Calculated properties

Formula  Symmetry  System  Functional  Remark  Result
HgF2  Fm-3m  (110) surface, 21.5 Å film  BEEF-vdW  -  ionization potential 7.67 eV
monoclinic V3SrO8  C2/m  (110) surface, 14.0 Å film  PET-OMat-S (machine-learned potential)  -  surface energy 1.00 J/m²
L10 IrNb  -  Nb-site Al (Al(Nb)), 25% Al  PBEsol  -  density of states within about 0.4 eV of the Fermi level 0.689 states/eV per atom
BaLa5Sb6  C2/m  -  BLYP  -  density of states within about 0.4 eV of the Fermi level 0.563 states/eV per atom
SnGeC2  Amm2  -  r2SCAN  -  energy of mixing from GeC and SnC in the Cmmm structure 49.18 meV/atom
triclinic InPS2Se2  P1  In-site Si (Si(In)), 1 in 6  PBEsol  -  substitution energy 1.32 eV
NbWSSe3  Pmn21  sheet, 1 layer  rVV10  doubtful  work function 5.60 eV
tetragonal HgCu2SiS4  I-42m  (100) surface, 5.4 Å film  r2SCAN  -  calculated smallest direct gap 1.081 eV
ZrTiCu  I4mm  (100) surface, 9.2 Å film  HSE06  doubtful: it includes the strain energy of another functional's geometry  surface energy 2.09 J/m²
TiV5Sb2  P-4m2  neutral H interstitial, 32-atom cell  r2SCAN+SOC  -  density of states within about 0.4 eV of the Fermi level 0.894 states/eV per atom
U4O8BrCl3  -  2D sheet  HSE06  -  net magnetic moment 0.25 μB per atom
rhombohedral AlZnAg2Y4  R-3m  (10-10) surface, 4.4 Å film  PET-OMat-S (machine-learned potential)  -  surface energy 1.03 J/m²
delafossite CuLaO2  R-3m  Cu-site As (As(Cu)), 1 in 8  r2SCAN+D4  -  net spin moment of the cell 2 μB
Ga8Se3S5  Cm  -  r2SCAN+D3(BJ)  doubtful: it includes the strain energy of another functional's geometry  formation energy -0.76 eV per atom
Au2CuSn4  C2/m  (001) surface, 5.9 Å film  r2SCAN  doubtful  work function 4.27 eV
monoclinic Ga6P3As2Sb  Pm  -  LDA  -  calculated widest gap near the Fermi level 0.389 eV; calculated gap between filled and empty levels 0.389 eV